Simulation summary

H2O attack on the Si-P bond of Si(OH)3-PH2 (P-doped Si cluster model) in aqueous solution, leading to its cleavage, 3 further explicit waters, in pure water, associative path / ωB97M-V/SMD//B3LYP-D4 (remark: this method missed its lab check) / Gibbs free energy of the reactant complex relative to the separated reactants at 25 °C 12.6 kJ mol⁻¹ / activation free energy from the separated reactants to the first transition state (Si–O bond formation) at 25 °C 53.9 kJ mol⁻¹ / ΔG for forming the first intermediate, an adduct, from the separate reactants at 25 °C 50.8 kJ mol⁻¹ / G(TS2) − G(separated reactants) for Si–P bond breaking with H transfer at 25 °C 86.9 kJ mol⁻¹ / relative Gibbs energy ΔG of INT2 (bond cleaved, incoming group bound to the central atom, 25 °C, separated reactants as zero) 59.7 kJ mol⁻¹ / ΔG(separated reactants → H-transfer TS3) at 25 °C 68.5 kJ mol⁻¹
the aqueous cleavage of the Si-O bond of Si(CH2OH)(OH)2-OSiH3 (a cluster model of a low-k film or a silane's monolayer) by water, 3 further explicit waters, in pure water, associative path / r²SCAN-D4/SMD//B3LYP-D4 (remark: this method missed its lab check) / Gibbs free energy of the reactant complex relative to the separated reactants at 25 °C 1.3 kJ mol⁻¹ / ΔG(INT) vs. separated reactants (adduct, 25 °C) 64.7 kJ mol⁻¹ / relative free energy of the product complex (PC) at 25 °C, with the sum of the isolated reactants set to zero 15.1 kJ mol⁻¹
Si(GeH3)3-GeH3 Si-Ge bond oxidation by peracetic acid (PAA) with HF in water, cluster model of SiGe, 3 further explicit waters, etchant at 1 mol/L, its parts already together, one-step oxidation / ωB97M-V/C-PCM//B3LYP-D4 (remark: this method missed its lab check) / Gibbs free energy of the reactant complex relative to the separated reactants at 25 °C 47.7 kJ mol⁻¹ / Gibbs energy of the transition state relative to the separated reactants (Si-O forms, Ge-O forms, Si-Ge breaks, O-O breaks and 3 H transfers, 25 °C) 129.3 kJ mol⁻¹ / relative free energy of the product complex (PC) at 25 °C, with the sum of the isolated reactants set to zero -374.6 kJ mol⁻¹
Si–H bond cleavage in SiH3-H via acid hydrolysis with H3O⁺ in water, 3 further explicit waters, etchant at 1 mol/L, direct path with no adduct / LC-ωPBE-D3(BJ)/SMD//B3LYP-D4 (remark: this method missed its lab check; probably too high, as the hydronium must stay beside the bond) / Gibbs free energy of the reactant complex relative to the separated reactants at 25 °C 29.3 kJ mol⁻¹ / Gibbs free energy of activation for Si–O bond formation, Si–H bond cleavage and 3 H transfers at 25 °C relative to the separated reactants 131.9 kJ mol⁻¹ / relative free energy of the product complex (PC) at 25 °C, with the sum of the isolated reactants set to zero -10.5 kJ mol⁻¹
the aqueous cleavage of the Ge-Si bond of GeH(OH)2-SiH3 (a cluster model of SiGe) by water (helped by NH3), 3 further explicit waters, etchant at 1 mol/L, associative path / ωB97M-V/SMD//B3LYP-D4 (remark: this method missed its lab check) / Gibbs free energy of the reactant complex relative to the separated reactants at 25 °C 15.8 kJ mol⁻¹ / ΔG for forming the first intermediate, an adduct, from the separate reactants at 25 °C 52.6 kJ mol⁻¹ / ΔG_TS2 relative to the free reactants (Ge-Si breaking, T = 25 °C) 119.6 kJ mol⁻¹ / relative Gibbs energy ΔG of INT2 (bond cleaved, incoming group bound to the central atom, 25 °C, separated reactants as zero) 106.7 kJ mol⁻¹ / ΔG(separated reactants → H-transfer TS3) at 25 °C 117.8 kJ mol⁻¹ / relative free energy of the product complex (PC) at 25 °C, with the sum of the isolated reactants set to zero -7.4 kJ mol⁻¹
the aqueous cleavage of the Ge-Si bond of Ge(SiH3)(OH)2-SiH3 (a cluster model of SiGe) by OH⁻, 6 further explicit waters, etchant at 1 mol/L, associative path / PBE0-D3(BJ)/SMD//B3LYP-D4 (remark: this method missed its lab check) / Gibbs free energy of the reactant complex relative to the separated reactants at 25 °C -3.7 kJ mol⁻¹ / Gibbs energy change at 25 °C on going from the separated reactants to transition state 1 (Ge-O formation accompanied by 2 H transfers) 27.3 kJ mol⁻¹ / ΔG for forming the first intermediate, an adduct, from the separate reactants at 25 °C 21.4 kJ mol⁻¹ / ΔG_TS2 relative to the free reactants (Ge-Si breaking, T = 25 °C) 71.8 kJ mol⁻¹ / relative Gibbs energy ΔG of INT2 (bond cleaved, incoming group bound to the central atom, 25 °C, separated reactants as zero) 62.1 kJ mol⁻¹ / ΔG(separated reactants → H-transfer TS3) at 25 °C 66.8 kJ mol⁻¹
breaking of the Si-N bond in a cluster model of SiCN, Si(CH2SiH3)(OH)2-NHSiH3, on reaction with H2PO4⁻ in the aqueous phase, 3 further explicit waters, etchant at 1 mol/L, associative path / LC-ωPBE-D3(BJ)/SMD//B3LYP-D4 (remark: this method missed its lab check) / Gibbs free energy of the reactant complex relative to the separated reactants at 25 °C 14.2 kJ mol⁻¹ / activation free energy from the separated reactants to the first transition state (Si–O bond formation) at 25 °C 60.9 kJ mol⁻¹ / ΔG(INT) vs. separated reactants (adduct, 25 °C) 7.0 kJ mol⁻¹ / relative free energy of the product complex (PC) at 25 °C, with the sum of the isolated reactants set to zero -32.9 kJ mol⁻¹
aqueous reaction SiF3-NHSi(NH2)3 + F⁻ (Si–N cleavage, SiN_x cluster model), 3 further explicit waters, etchant at 1 mol/L, associative path / ωB97M-V/C-PCM//B3LYP-D4 (remark: this method missed its lab check) / Gibbs free energy of the reactant complex relative to the separated reactants at 25 °C 29.6 kJ mol⁻¹ / activation free energy from the separated reactants to the first transition state (Si–F bond formation) at 25 °C 45.9 kJ mol⁻¹ / ΔG for forming the first intermediate, an adduct, from the separate reactants at 25 °C -22.0 kJ mol⁻¹ / Gibbs energy of the Si–O bond-forming transition state (TS2) at 25 °C measured from the reactants at infinite separation 14.6 kJ mol⁻¹ / G_rel of intermediate 2 (adduct, 25 °C, reference: reactants at infinite separation) 9.5 kJ mol⁻¹ / ΔG(separated reactants → H-transfer TS3) at 25 °C 13.3 kJ mol⁻¹
the aqueous cleavage of the Si-Ge bond of Si(GeH3)(SiH3)(OH)-GeH3 (a cluster model of SiGe) by water, 3 further explicit waters, in pure water, direct path with no adduct / ωB97M-V/C-PCM//B3LYP-D4 (remark: this method missed its lab check) / Gibbs free energy of the reactant complex relative to the separated reactants at 25 °C 16.6 kJ mol⁻¹ / Gibbs energy of the first transition state relative to the separated reactants (Si-O forms, Si-Ge breaks and 2 H transfers, 25 °C) 96.9 kJ/mol / Gibbs free energy of the intermediate (bond cleaved, new group on the central atom) relative to the separated reactants at 25 °C 80.7 kJ mol⁻¹ / free energy of the second transition state (2 hydrogen transfers) with respect to the isolated reactants at 25 °C 80.4 kJ mol⁻¹ / relative free energy of the product complex (PC) at 25 °C, with the sum of the isolated reactants set to zero -59.7 kJ mol⁻¹
Ge–Ge bond scission by OH⁻ in water for the germanium model cluster Ge(OH)2F–GeH3, 3 further explicit waters, etchant at 1 mol/L, associative path / ωB97M-V/C-PCM//B3LYP-D4 (remark: this method missed its lab check) / Gibbs free energy of the reactant complex relative to the separated reactants at 25 °C -9.6 kJ mol⁻¹ / Gibbs energy change at 25 °C on going from the separated reactants to transition state 1 (Ge-O formation accompanied by 2 H transfers) 2.9 kJ mol⁻¹ / ΔG for forming the first intermediate, an adduct, from the separate reactants at 25 °C -36.1 kJ mol⁻¹ / ΔG(TS2, Ge–Ge cleavage) vs. separated reactants at 25 °C 51.3 kJ mol⁻¹ / relative Gibbs energy ΔG of INT2 (bond cleaved, incoming group bound to the central atom, 25 °C, separated reactants as zero) 45.1 kJ mol⁻¹ / G_rel of the 3rd TS (Ge-O bond-forming step, T = 25 °C, zero at separated reactants) 43.3 kJ mol⁻¹
the aqueous cleavage of the Si-O bond of Si(CH3)(OH)2-OSiH3 (a cluster model of a low-k organosilicate) by acid hydrolysis with H3O⁺, 6 further explicit waters, etchant at 1 mol/L, associative path / r²SCAN-D4/SMD//B3LYP-D4 (remark: this method missed its lab check; probably too high, as the hydronium must stay beside the bond) / Gibbs free energy of the reactant complex relative to the separated reactants at 25 °C 8.6 kJ mol⁻¹ / Gibbs free energy difference ΔG at 25 °C of transition state 1 (Si-O formation accompanied by H transfer) with respect to the sum of the isolated reactants 70.3 kJ mol⁻¹ / ΔG(INT) vs. separated reactants (adduct, 25 °C) 73.3 kJ mol⁻¹ / ΔG_TS2 relative to the free reactants (Si-O breaking, T = 25 °C) 76.3 kJ mol⁻¹ / relative free energy of the product complex (PC) at 25 °C, with the sum of the isolated reactants set to zero 30.7 kJ mol⁻¹
aqueous NH3-assisted H2O2 oxidation of the Ge-H bond of GeH(SiH3)2-H, a cluster model for SiGe, 3 further explicit waters, etchant at 1 mol/L, its parts already together, one-step oxidation / ωB97M-V/C-PCM//B3LYP-D4 (remark: this method missed its lab check) / Gibbs free energy of the reactant complex relative to the separated reactants at 25 °C 42.1 kJ mol⁻¹ / relative free energy of the product complex (PC) at 25 °C, with the sum of the isolated reactants set to zero -319.6 kJ mol⁻¹
aqueous Si-N scission of Si(NHSiH3)(NH2)2-NH2 (SiN cluster model) by 2 HF, 3 further explicit waters, etchant at 1 mol/L, its parts already together, associative path / LC-ωPBE-D3(BJ)/SMD//B3LYP-D4 (remark: this method missed its lab check) / Gibbs free energy of the reactant complex relative to the separated reactants at 25 °C -15.9 kJ mol⁻¹ / activation free energy from the separated reactants to the first transition state (Si–F bond formation) at 25 °C -2.7 kJ mol⁻¹ / ΔG for forming the first intermediate, an adduct, from the separate reactants at 25 °C -49.1 kJ mol⁻¹ / G_rel of intermediate 2 (adduct, 25 °C, reference: reactants at infinite separation) -49.4 kJ mol⁻¹ / free energy of the second transition state (2 hydrogen transfers) with respect to the isolated reactants at 25 °C -46.3 kJ mol⁻¹ / Gibbs free energy of the third intermediate (adduct) relative to the separated reactants at 25 °C -80.4 kJ mol⁻¹
water-induced Si–O bond scission in aqueous Si(OH)F2-OSiH3 (a molecular model of SiO2), 4 further explicit waters, in pure water, associative path / LC-ωPBE-D3(BJ)/SMD//B3LYP-D4 (remark: this method missed its lab check) / Gibbs free energy of the reactant complex relative to the separated reactants at 25 °C 20.5 kJ mol⁻¹ / activation free energy from the separated reactants to the first transition state (Si–O bond formation) at 25 °C 35.0 kJ mol⁻¹ / ΔG for forming the first intermediate, an adduct, from the separate reactants at 25 °C 21.5 kJ mol⁻¹ / relative free energy of the second transition structure (H transfer) at 25 °C, with the sum of the isolated reactants set to zero 27.0 kJ mol⁻¹ / G_rel of intermediate 2 (adduct, 25 °C, reference: reactants at infinite separation) 20.5 kJ mol⁻¹ / ΔG(separated reactants → H-transfer TS3) at 25 °C 42.3 kJ mol⁻¹
water-induced Si–O bond scission in aqueous Si(OSiH3)F2-OSiH3 (a molecular model of SiO2), 6 further explicit waters, in pure water, associative path / r²SCAN-D4/SMD//B3LYP-D4 (remark: this method missed its lab check) / Gibbs free energy of the reactant complex relative to the separated reactants at 25 °C 24.8 kJ mol⁻¹ / activation free energy from the separated reactants to the first transition state (Si–O bond formation) at 25 °C 36.5 kJ mol⁻¹ / ΔG for forming the first intermediate, an adduct, from the separate reactants at 25 °C 14.7 kJ mol⁻¹ / G_rel of intermediate 2 (adduct, 25 °C, reference: reactants at infinite separation) 12.0 kJ mol⁻¹ / free energy of the third transition state (Si-O bond breaking with hydrogen transfer) with respect to the isolated reactants at 25 °C 39.1 kJ mol⁻¹ / relative free energy of the product complex (PC) at 25 °C, with the sum of the isolated reactants set to zero 20.9 kJ mol⁻¹
oxidation in aqueous solution of the Si-Si bond in SiF2-Si on an edge of a ten-silicon-atom cage capped with H, mimicking a (100) face, by H2O2 together with F⁻ ions, 3 further explicit waters, etchant at 1 mol/L, its parts already together, multistep oxidation / ωB97M-V/SMD//B3LYP-D4 (remark: this method missed its lab check) / Gibbs free energy of the reactant complex relative to the separated reactants at 25 °C 2.8 kJ mol⁻¹ / activation free energy from the separated reactants to the first transition state (Si–F bond formation) at 25 °C 4.9 kJ mol⁻¹ / ΔG(INT) vs. separated reactants (adduct, 25 °C) -17.6 kJ mol⁻¹ / Gibbs energy of the second transition state relative to the separated reactants (2 Si-O bonds form, Si-Si breaks, O-O breaks and 3 H transfers, 25 °C) 48.9 kJ/mol / relative free energy of the product complex (PC) at 25 °C, with the sum of the isolated reactants set to zero -539.6 kJ mol⁻¹